Calculated properties

Calculations on BH2OC(CH3)(CHC(CH3)(O)) on Co(0001) with rev-vdW-DF2 (remark: this method missed its lab check) yield a chemisorption or physisorption energy (negative if bound) of -1.65 eV and a formation energy relative to BH3(g), H2O(g), CH4(g) and H2(g) of 1.91 eV.

With ωB97X-D3(BJ), we obtain for gaseous HfF4(AsH3) (name: (arsine)tetrafluorohafnium) a widest angle at hafnium between two Hf–F bonds of 116 °.

With ωB97M-V//ωB97X-D3(BJ), we obtain for the dissociative (e,2e) reaction of gas-phase C2HF5 leading to neutral CHF2CF2 and the F⁺ ion (parent molecule: pentafluoroethane) a thermodynamic threshold (T = 0 K) of 22.83 eV.

Calculations on Sb-substituted GaN in the layered hexagonal phase, kept flat, with Sb at 8.33% cation-site occupancy (no applied stress, one SQS realization with cell contents Ga44Sb4N48) with HSE06 on r²SCAN+rVV10 geometries (remark: not checked against measurements) yield an energy above the wurtzite phase of 482.4 meV per formula unit.

Calculations on the reaction Ti-O + H2O → Ti-OH + H-O of one molecule with one Ti-O bond in non-crystalline SrTiO3 (for cleavage of an individual 1.76 Å Ti–O bond chosen for a low-lying transition state, target Ti bearing 5 O, departing O shared by 1 Ti and 2 Sr at 96° and 141° to that bond) with rev-vdW-DF2 on r²SCAN+rVV10 geometries (remark: the same calculation in r2SCAN+rVV10 missed its lab check on reaction energies; a learned potential made the glass; other bonds change too; the search is unsure in glasses with a metal; the attacked bond doesn't fully break) yield a reaction energy relative to the gas-phase molecule and the pristine glass (negative = exothermic) of -0.84 eV.

Calculations on Sn on Si's site next to interstitial Si in diamond cubic Si [Fd-3m] (net spin 1 μB at charge +1 and 0 μB at charge 0, in a metastable form at charge +1) with HISS (remark: one charge is never the lowest (negative U); it has rearranged away from the named sites; the pair isn't bound at some charges; such values missed their lab check) yield a structural relaxation energy of the q = +1 state from the atomic positions of the q = 0 state of 0.57 eV and a structural relaxation energy of the q = 0 state from the atomic positions of the q = +1 state of 0.28 eV.

With r²SCAN + harmonic transition-state theory, we obtain for migration of the H interstitial in RhSi [Pnma, No. 62] (near-isotropic, value for the fastest direction, excluding tunneling, 1 bar H2 atmosphere, hypothetical dilute solution without compound formation) (remark: not checked against measurements) a log10 permeability in atoms/(m·s) at 100 °C of 4.1, a log10 permeability in atoms/(m·s) at 400 °C of 10.9 and a log10 permeability in atoms/(m·s) at 800 °C of 14.1.

Calculations on tetragonal (P42/nmc) Hf0.5Zr0.5O2 with Sr on 3.12% of the cation sites and compensating vacancies on 1.56% of the O sites (clamped to the polar phase's (001) plane at 0% biaxial strain, in its own lowest orientation, one quasi-random Zr16Hf15SrO63 cell) with DFT (LDA) (remark: the same calculation in r2SCAN+rVV10 missed its lab check; the tetragonal cell is distorted, and is tetragonal only on average) yield a mean strain-clamped static permittivity, electronic plus ionic of 32.0, a static εzz at fixed strain, z along the film normal and the fourfold axis normal to z of 39.8, an ε_min^S (static, smallest principal value) of 21.3, an intermediate principal static dielectric constant at constant strain of 31.7 and a largest principal low-frequency dielectric constant, clamped (fixed strain) of 42.9.